## Fr2PaF6 in No. 164
r²SCAN shifted to the HSE06 gap results
energy at which direct absorption first reaches 1 per micrometre: 4.29 eV
calculated absorption onset relative to the band gap: 1.22 eV
energy at which direct absorption first reaches 10 per micrometre: 5.03 eV
linear absorption coefficient (direct transitions, 589 nm): 0.00 per μm
ideal solar conversion efficiency of a 0.5 micron thick PV cell without phonon-assisted absorption: 0.4 %

## Ba2InO3I in No. 129
r²SCAN+rVV10 shifted to the HSE06 gap results
energy at which direct absorption first reaches 1 per micrometre: 3.18 eV
calculated absorption onset relative to the band gap: 0.20 eV
energy at which direct absorption first reaches 10 per micrometre: 4.36 eV
linear absorption coefficient (direct transitions, 589 nm): 0.00 per μm
ideal solar conversion efficiency of a 0.5 micron thick PV cell without phonon-assisted absorption: 3.5 %

## Rb2U3O8(TeO3)2 in No. 2
r²SCAN shifted to the HSE06 gap results
energy at which direct absorption first reaches 1 per micrometre: 4.15 eV
calculated absorption onset relative to the band gap: 0.25 eV
energy at which direct absorption first reaches 10 per micrometre: 4.59 eV
linear absorption coefficient (direct transitions, 589 nm): 0.00 per μm
ideal solar conversion efficiency of a 0.5 micron thick PV cell without phonon-assisted absorption: 0.0 %

## C13H11CuN3O5S in P1
r²SCAN+rVV10 shifted to the HSE06 gap results
energy at which direct absorption first reaches 1 per micrometre: 3.86 eV
calculated absorption onset relative to the band gap: 0.34 eV
energy at which direct absorption first reaches 10 per micrometre: 4.36 eV
linear absorption coefficient (direct transitions, 589 nm): 0.00 per μm
ideal solar conversion efficiency of a 0.5 micron thick PV cell without phonon-assisted absorption: 0.3 %

## Tl3Zn2PdF9 in No. 164
r²SCAN shifted to the HSE06 gap results
energy at which direct absorption first reaches 1 per micrometre: 3.62 eV
calculated absorption onset relative to the band gap: 0.13 eV
energy at which direct absorption first reaches 10 per micrometre: 3.86 eV
linear absorption coefficient (direct transitions, 589 nm): 0.00 per μm
ideal solar conversion efficiency of a 0.5 micron thick PV cell without phonon-assisted absorption: 0.8 %

## Sr3Lu2O6 in No. 139
r²SCAN shifted to the HSE06 gap results
energy at which direct absorption first reaches 1 per micrometre: 5.10 eV
calculated absorption onset relative to the band gap: 0.86 eV
energy at which direct absorption first reaches 10 per micrometre: 5.58 eV
linear absorption coefficient (direct transitions, 589 nm): 0.00 per μm
ideal solar conversion efficiency of a 0.5 micron thick PV cell without phonon-assisted absorption: 0.0 %

## C10H12N8S2Zn in No. 15
r²SCAN+rVV10 shifted to the HSE06 gap results
energy at which direct absorption first reaches 1 per micrometre: 5.18 eV
calculated absorption onset relative to the band gap: 0.03 eV
energy at which direct absorption first reaches 10 per micrometre: 5.98 eV
linear absorption coefficient (direct transitions, 589 nm): 0.00 per μm
ideal solar conversion efficiency of a 0.5 micron thick PV cell without phonon-assisted absorption: 0.0 %

## LiInSn2Cl6 in R3
r²SCAN+rVV10 shifted to the HSE06 gap results
energy at which direct absorption first reaches 1 per micrometre: 3.16 eV
calculated absorption onset relative to the band gap: 0.07 eV
energy at which direct absorption first reaches 10 per micrometre: 3.76 eV
linear absorption coefficient (direct transitions, 589 nm): 0.00 per μm
ideal solar conversion efficiency of a 0.5 micron thick PV cell without phonon-assisted absorption: 2.9 %

## RbNaSe in No. 129
r²SCAN+rVV10 shifted to the HSE06 gap results
energy at which direct absorption first reaches 1 per micrometre: 3.06 eV
calculated absorption onset relative to the band gap: 0.09 eV
energy at which direct absorption first reaches 10 per micrometre: 4.02 eV
linear absorption coefficient (direct transitions, 589 nm): 0.00 per μm
ideal solar conversion efficiency of a 0.5 micron thick PV cell without phonon-assisted absorption: 3.7 %

## PrCuO2 in No. 166
r²SCAN shifted to the HSE06 gap results
remark: 4f levels left out
energy at which direct absorption first reaches 1 per micrometre: 3.83 eV
calculated absorption onset relative to the band gap: 0.12 eV
energy at which direct absorption first reaches 10 per micrometre: 4.02 eV
linear absorption coefficient (direct transitions, 589 nm): 0.00 per μm
ideal solar conversion efficiency of a 0.5 micron thick PV cell without phonon-assisted absorption: 0.2 %

## K6U5V2O23 in No. 14
r²SCAN shifted to the HSE06 gap results
energy at which direct absorption first reaches 1 per micrometre: 3.83 eV
calculated absorption onset relative to the band gap: 0.05 eV
energy at which direct absorption first reaches 10 per micrometre: 4.52 eV
linear absorption coefficient (direct transitions, 589 nm): 0.00 per μm
ideal solar conversion efficiency of a 0.5 micron thick PV cell without phonon-assisted absorption: 0.2 %

## C12H18O2S in No. 2
r²SCAN+rVV10 shifted to the HSE06 gap results
energy at which direct absorption first reaches 1 per micrometre: 5.25 eV
calculated absorption onset relative to the band gap: 0.03 eV
energy at which direct absorption first reaches 10 per micrometre: 5.54 eV
linear absorption coefficient (direct transitions, 589 nm): 0.00 per μm
ideal solar conversion efficiency of a 0.5 micron thick PV cell without phonon-assisted absorption: 0.0 %

## Rb2Bi(IO3)5 in No. 39
r²SCAN shifted to the HSE06 gap + SOC results
energy at which direct absorption first reaches 1 per micrometre: 4.07 eV
calculated absorption onset relative to the band gap: 0.12 eV
energy at which direct absorption first reaches 10 per micrometre: 4.36 eV
linear absorption coefficient (direct transitions, 589 nm): 0.00 per μm
ideal solar conversion efficiency of a 0.5 micron thick PV cell without phonon-assisted absorption: 0.0 %

## LiInF4 in Pbcn
r²SCAN shifted to the HSE06 gap results
energy at which direct absorption first reaches 1 per micrometre: 6.77 eV
calculated absorption onset relative to the band gap: 0.14 eV
energy at which direct absorption first reaches 10 per micrometre: 7.72 eV
linear absorption coefficient (direct transitions, 589 nm): 0.00 per μm
ideal solar conversion efficiency of a 0.5 micron thick PV cell without phonon-assisted absorption: 0.0 %

## RbAcF4 in No. 123
r²SCAN shifted to the HSE06 gap results
energy at which direct absorption first reaches 1 per micrometre: 8.61 eV
calculated absorption onset relative to the band gap: 0.22 eV
energy at which direct absorption first reaches 10 per micrometre: 9.49 eV
linear absorption coefficient (direct transitions, 589 nm): 0.00 per μm
ideal solar conversion efficiency of a 0.5 micron thick PV cell without phonon-assisted absorption: 0.0 %

## Mg6CdZnO8 in No. 123
r²SCAN shifted to the HSE06 gap results
energy at which direct absorption first reaches 1 per micrometre: 4.86 eV
calculated absorption onset relative to the band gap: 1.91 eV
energy at which direct absorption first reaches 10 per micrometre: 5.51 eV
linear absorption coefficient (direct transitions, 589 nm): 0.00 per μm
ideal solar conversion efficiency of a 0.5 micron thick PV cell without phonon-assisted absorption: 0.0 %

## RbNa(BH4)2 in P3m1
r²SCAN shifted to the HSE06 gap results
energy at which direct absorption first reaches 1 per micrometre: 7.51 eV
calculated absorption onset relative to the band gap: 0.03 eV
energy at which direct absorption first reaches 10 per micrometre: 7.97 eV
linear absorption coefficient (direct transitions, 589 nm): 0.00 per μm
ideal solar conversion efficiency of a 0.5 micron thick PV cell without phonon-assisted absorption: 0.0 %

## C7H5FO2 in No. 14
r²SCAN+rVV10 shifted to the HSE06 gap results
energy at which direct absorption first reaches 1 per micrometre: 4.49 eV
calculated absorption onset relative to the band gap: 0.12 eV
energy at which direct absorption first reaches 10 per micrometre: 4.51 eV
linear absorption coefficient (direct transitions, 589 nm): 0.00 per μm
ideal solar conversion efficiency of a 0.5 micron thick PV cell without phonon-assisted absorption: 0.0 %

## HfO(SO4) in No. 62
r²SCAN shifted to the HSE06 gap results
energy at which direct absorption first reaches 1 per micrometre: 5.97 eV
calculated absorption onset relative to the band gap: 0.04 eV
energy at which direct absorption first reaches 10 per micrometre: 6.02 eV
linear absorption coefficient (direct transitions, 589 nm): 0.00 per μm
ideal solar conversion efficiency of a 0.5 micron thick PV cell without phonon-assisted absorption: 0.0 %

## Rb2KYbF6 in No. 14
r²SCAN shifted to the HSE06 gap results
energy at which direct absorption first reaches 1 per micrometre: 9.03 eV
calculated absorption onset relative to the band gap: 2.22 eV
energy at which direct absorption first reaches 10 per micrometre: 10.32 eV
linear absorption coefficient (direct transitions, 589 nm): 0.00 per μm
ideal solar conversion efficiency of a 0.5 micron thick PV cell without phonon-assisted absorption: 0.0 %

## rhombohedral LaOF in No. 166
r²SCAN shifted to the HSE06 gap results
energy at which direct absorption first reaches 1 per micrometre: 5.90 eV
calculated absorption onset relative to the band gap: 0.05 eV
energy at which direct absorption first reaches 10 per micrometre: 6.87 eV
linear absorption coefficient (direct transitions, 589 nm): 0.00 per μm
ideal solar conversion efficiency of a 0.5 micron thick PV cell without phonon-assisted absorption: 0.0 %

## C14H10Br2CoN2S2 in P2/c
r²SCAN+rVV10 shifted to the HSE06 gap results
energy at which direct absorption first reaches 1 per micrometre: 3.91 eV
calculated absorption onset relative to the band gap: 0.01 eV
energy at which direct absorption first reaches 10 per micrometre: 4.91 eV
linear absorption coefficient (direct transitions, 589 nm): 0.00 per μm
ideal solar conversion efficiency of a 0.5 micron thick PV cell without phonon-assisted absorption: 0.1 %

## Li2MnCl4 in No. 74
r²SCAN+U shifted to the HSE06 gap results
energy at which direct absorption first reaches 1 per micrometre: 5.97 eV
calculated absorption onset relative to the band gap: 0.85 eV
energy at which direct absorption first reaches 10 per micrometre: 6.81 eV
linear absorption coefficient (direct transitions, 589 nm): 0.00 per μm
ideal solar conversion efficiency of a 0.5 micron thick PV cell without phonon-assisted absorption: 0.0 %

## NaHoNiWO6 in P21
r²SCAN+U shifted to the HSE06 gap results
remark: 4f levels left out
energy at which direct absorption first reaches 1 per micrometre: 4.43 eV
calculated absorption onset relative to the band gap: 0.08 eV
energy at which direct absorption first reaches 10 per micrometre: 4.70 eV
linear absorption coefficient (direct transitions, 589 nm): 0.00 per μm
ideal solar conversion efficiency of a 0.5 micron thick PV cell without phonon-assisted absorption: 0.0 %

## FrBi2Cl7 in No. 65
r²SCAN+rVV10 shifted to the HSE06 gap results
energy at which direct absorption first reaches 1 per micrometre: 2.88 eV
calculated absorption onset relative to the band gap: 0.31 eV
energy at which direct absorption first reaches 10 per micrometre: 2.97 eV
linear absorption coefficient (direct transitions, 589 nm): 0.00 per μm
ideal solar conversion efficiency of a 0.5 micron thick PV cell without phonon-assisted absorption: 5.3 %

## CsZn2ScBr8 in No. 148
r²SCAN+rVV10 shifted to the HSE06 gap results
energy at which direct absorption first reaches 1 per micrometre: 3.63 eV
calculated absorption onset relative to the band gap: 0.07 eV
energy at which direct absorption first reaches 10 per micrometre: 4.41 eV
linear absorption coefficient (direct transitions, 589 nm): 0.00 per μm
ideal solar conversion efficiency of a 0.5 micron thick PV cell without phonon-assisted absorption: 0.6 %

## CuTeF6 in P-1
r²SCAN shifted to the HSE06 gap results
energy at which direct absorption first reaches 1 per micrometre: 2.99 eV
calculated absorption onset relative to the band gap: 0.33 eV
energy at which direct absorption first reaches 10 per micrometre: 3.03 eV
linear absorption coefficient (direct transitions, 589 nm): 0.00 per μm
ideal solar conversion efficiency of a 0.5 micron thick PV cell without phonon-assisted absorption: 4.1 %

## ZnBeS2 in Cm
r²SCAN shifted to the HSE06 gap results
energy at which direct absorption first reaches 1 per micrometre: 4.72 eV
calculated absorption onset relative to the band gap: 0.23 eV
energy at which direct absorption first reaches 10 per micrometre: 5.52 eV
linear absorption coefficient (direct transitions, 589 nm): 0.00 per μm
ideal solar conversion efficiency of a 0.5 micron thick PV cell without phonon-assisted absorption: 0.0 %

## alpha-NaNH2 in No. 70
r²SCAN shifted to the HSE06 gap results
energy at which direct absorption first reaches 1 per micrometre: 3.35 eV
calculated absorption onset relative to the band gap: 0.03 eV
energy at which direct absorption first reaches 10 per micrometre: 5.33 eV
linear absorption coefficient (direct transitions, 589 nm): 0.00 per μm
ideal solar conversion efficiency of a 0.5 micron thick PV cell without phonon-assisted absorption: 1.9 %

## delafossite LuAgO2
r²SCAN shifted to the HSE06 gap results
energy at which direct absorption first reaches 1 per micrometre: 4.40 eV
calculated absorption onset relative to the band gap: 0.90 eV
energy at which direct absorption first reaches 10 per micrometre: 4.62 eV
linear absorption coefficient (direct transitions, 589 nm): 0.00 per μm
ideal solar conversion efficiency of a 0.5 micron thick PV cell without phonon-assisted absorption: 0.0 %

## CsLi2Cl2F in No. 63
r²SCAN+rVV10 shifted to the HSE06 gap results
energy at which direct absorption first reaches 1 per micrometre: 6.93 eV
calculated absorption onset relative to the band gap: 0.13 eV
energy at which direct absorption first reaches 10 per micrometre: 7.70 eV
linear absorption coefficient (direct transitions, 589 nm): 0.00 per μm
ideal solar conversion efficiency of a 0.5 micron thick PV cell without phonon-assisted absorption: 0.0 %

## Sr5(PO4)3F in P63/m
r²SCAN shifted to the HSE06 gap results
energy at which direct absorption first reaches 1 per micrometre: 8.13 eV
calculated absorption onset relative to the band gap: 1.00 eV
energy at which direct absorption first reaches 10 per micrometre: 8.58 eV
linear absorption coefficient (direct transitions, 589 nm): 0.00 per μm
ideal solar conversion efficiency of a 0.5 micron thick PV cell without phonon-assisted absorption: 0.0 %